DFT-HSE06 run on C (Fd-3m), Be on C's site next to a vacancy of C, charge -2, spin 1, about C3v symmetry, nucleus: C with 4 C at 1.51 to 1.55 Å, 1.51 Å from the atom with the most spin, mean of 6 alike finished: A(¹³C) principal value (smallest in magnitude) = -4.43 MHz, ¹³C hyperfine principal value A2 (intermediate in magnitude) = -7.35 MHz, A(¹³C) principal value (largest in magnitude) = -7.71 MHz, core contribution to A_iso(¹³C) = 0.44 MHz
DFT-HSE06 run on 4H-silicon carbide (No. 186), point defect Ir(Si), 4H polytype, charge 0, spin 1/2, on the hexagonal site of Si, about Cs symmetry, nucleus: C with 3 Si at 1.84 to 1.86 Å and 1 Ir at 2.05 Å, 2.05 Å from the atom with the most spin finished: A(¹³C) principal value (smallest in magnitude) = 16.8 MHz, ¹³C hyperfine principal value A2 (intermediate in magnitude) = 17.0 MHz, A(¹³C) principal value (largest in magnitude) = 53.2 MHz, core contribution to A_iso(¹³C) = -12.9 MHz